{"compound": "Sn₄Pt₂Fe", "space_group": "R3̄m", "method": "r2SCAN", "number of 3d electrons per iron atom in filled states": 6.6, "occupied Fe 3d band center relative to the Fermi level [eV]": -2.97, "number of 5d electrons per platinum atom in filled states": 9.0, "occupied Pt 5d band center relative to the Fermi level [eV]": -4.05, "number of 5s electrons per tin atom in filled states": 1.5, "occupied Sn 5s band center relative to the Fermi level [eV]": -7.60}
{"compound": "SnInRh₃S₂", "space_group": "R3̄m", "method": "r2SCAN", "number of 5s electrons per tin atom in filled states": 1.5, "band center ε_5s − E_VBM of occupied Sn states [eV]": -7.38, "number of 5p electrons per tin atom in filled states": 2.2, "band center ε_5p − E_VBM of occupied Sn states [eV]": -3.78, "number of 3p electrons per sulfur atom in filled states": 4.4, "band center ε_3p − E_VBM of occupied S states [eV]": -4.51}
{"compound": "TlCa₃", "space_group": "Fm3̄m", "method": "r2SCAN", "number of 6s electrons per thallium atom in filled states": 1.7, "occupied Tl 6s band center relative to the Fermi level [eV]": -6.69, "number of 6p electrons per thallium atom in filled states": 3.9, "occupied Tl 6p band center relative to the Fermi level [eV]": -1.54}
{"compound": "InPd₄Ca₅", "space_group": "P4/mmm", "method": "r2SCAN", "number of 4d electrons per palladium atom in filled states": 9.7, "occupied Pd 4d band center relative to the Fermi level [eV]": -2.76, "number of 5s electrons per indium atom in filled states": 1.5, "occupied In 5s band center relative to the Fermi level [eV]": -5.20, "number of 5p electrons per indium atom in filled states": 2.7, "occupied In 5p band center relative to the Fermi level [eV]": -1.62}
{"compound": "PaTlK₂F₈", "space_group": "I4̄m2", "method": "r2SCAN", "number of 3p electrons per potassium atom in filled states": 6.0, "band center ε_3p − E_VBM of occupied K states [eV]": -10.74, "number of 6s electrons per thallium atom in filled states": 1.9, "band center ε_6s − E_VBM of occupied Tl states [eV]": -1.46, "number of 6p electrons per thallium atom in filled states": 0.4, "band center ε_6p − E_VBM of occupied Tl states [eV]": -3.25}
{"compound": "YLaPTe", "space_group": "R3m", "method": "r2SCAN+rVV10", "number of 5s electrons per tellurium atom in filled states": 1.6, "occupied Te 5s band center relative to the Fermi level [eV]": -11.67, "number of 5p electrons per tellurium atom in filled states": 4.5, "occupied Te 5p band center relative to the Fermi level [eV]": -3.26}
{"compound": "Li₄CrO₉P₂", "space_group": "P1̄", "method": "r2SCAN+U", "number of 3d electrons per chromium atom in filled states": 4.0, "band center ε_3d − E_VBM of occupied Cr states [eV]": -3.46, "number of 3p electrons per phosphorus atom in filled states": 1.1, "band center ε_3p − E_VBM of occupied P states [eV]": -5.50, "number of 2p electrons per oxygen atom in filled states": 5.1, "band center ε_2p − E_VBM of occupied O states [eV]": -3.33}
{"compound": "AuGeBi", "space_group": "C2", "method": "r2SCAN+rVV10", "number of 5d electrons per gold atom in filled states": 9.6, "occupied Au 5d band center relative to the Fermi level [eV]": -4.76, "number of 4s electrons per germanium atom in filled states": 1.5, "occupied Ge 4s band center relative to the Fermi level [eV]": -8.52, "number of 4p electrons per germanium atom in filled states": 2.7, "occupied Ge 4p band center relative to the Fermi level [eV]": -3.17}
{"compound": "SnAgMg", "space_group": "I4/mmm", "method": "r2SCAN", "number of 4d electrons per silver atom in filled states": 9.9, "occupied Ag 4d band center relative to the Fermi level [eV]": -5.26, "number of 5s electrons per tin atom in filled states": 1.7, "occupied Sn 5s band center relative to the Fermi level [eV]": -7.04, "number of 5p electrons per tin atom in filled states": 2.9, "occupied Sn 5p band center relative to the Fermi level [eV]": -2.93}
{"compound": "InPtZr₂", "space_group": "P4/mmm", "method": "r2SCAN", "number of 4d electrons per zirconium atom in filled states": 3.1, "occupied Zr 4d band center relative to the Fermi level [eV]": -2.00, "number of 5d electrons per platinum atom in filled states": 8.9, "occupied Pt 5d band center relative to the Fermi level [eV]": -3.84, "number of 5s electrons per indium atom in filled states": 1.1, "occupied In 5s band center relative to the Fermi level [eV]": -5.99}
{"compound": "FrSO₃F", "space_group": "P2₁/c", "method": "r2SCAN", "number of 3p electrons per sulfur atom in filled states": 1.3, "band center ε_3p − E_VBM of occupied S states [eV]": -5.79, "number of 2p electrons per oxygen atom in filled states": 4.9, "band center ε_2p − E_VBM of occupied O states [eV]": -2.45, "number of 2p electrons per fluorine atom in filled states": 5.5, "band center ε_2p − E_VBM of occupied F states [eV]": -4.64}
{"compound": "Sn₂Pt₄La", "space_group": "I4/mcm", "method": "r2SCAN", "number of 5s electrons per tin atom in filled states": 1.4, "occupied Sn 5s band center relative to the Fermi level [eV]": -8.28, "number of 5p electrons per tin atom in filled states": 2.7, "occupied Sn 5p band center relative to the Fermi level [eV]": -4.04}
{"compound": "SnIn₃Sr₃", "space_group": "C2/m", "method": "r2SCAN", "number of 5p electrons per tin atom in filled states": 3.1, "occupied Sn 5p band center relative to the Fermi level [eV]": -2.73}
{"compound": "Ti₂I₅Br", "space_group": "Amm2", "method": "r2SCAN+U+rVV10", "number of 3d electrons per titanium atom in filled states": 2.6, "band center ε_3d − E_VBM of occupied Ti states [eV]": -1.95, "number of 5p electrons per iodine atom in filled states": 5.3, "band center ε_5p − E_VBM of occupied I states [eV]": -2.07, "number of 4p electrons per bromine atom in filled states": 5.4, "band center ε_4p − E_VBM of occupied Br states [eV]": -3.14}
{"compound": "C₁₂H₁₆CdN₂O₁₀", "space_group": "P1̄", "method": "r2SCAN+rVV10", "number of 2p electrons per nitrogen atom in filled states": 3.6, "band center ε_2p − E_VBM of occupied N states [eV]": -4.46, "number of 1s electrons per hydrogen atom in filled states": 0.5, "band center ε_1s − E_VBM of occupied H states [eV]": -6.77, "number of 4d electrons per cadmium atom in filled states": 10, "band center ε_4d − E_VBM of occupied Cd states [eV]": -6.25}
{"compound": "Pt6In5B2", "space_group": "P-62m", "method": "r2SCAN", "number of 5d electrons per platinum atom in filled states": 8.9, "occupied Pt 5d band center relative to the Fermi level [eV]": -4.36, "number of 5s electrons per indium atom in filled states": 1.2, "occupied In 5s band center relative to the Fermi level [eV]": -6.13, "number of 5p electrons per indium atom in filled states": 1.9, "occupied In 5p band center relative to the Fermi level [eV]": -4.32}